First-principles data

Si₀.₅Ge₀.₅(100)(2×1)-H with all dimer atoms singly H-terminated, reaction Si-H* + BCl3 → Si-BCl2* + HCl (ligand exchange on a hydrogen-ended surface), 1.22 nm² surface cell
functional: transition-state theory on rev-vdW-DF2//r²SCAN+rVV10
remark: not checked against measurements; one random arrangement of the alloy
log rate (base 10, s⁻¹ per free site) with the gas at 1 Torr as the initial state, at 100 °C: -13.1
log rate (base 10, s⁻¹ per free site) with the gas at 1 Torr as the initial state, at 200 °C: -9.9
log rate (base 10, s⁻¹ per free site) with the gas at 1 Torr as the initial state, at 300 °C: -7.8
log rate (base 10, s⁻¹ per free site) with the gas at 1 Torr as the initial state, at 400 °C: -6.3
log10 of the surface reaction rate constant in s⁻¹, starting from the adsorbed state, at 100 °C: -5.4
log10 of the surface reaction rate constant in s⁻¹, starting from the adsorbed state, at 200 °C: -1.7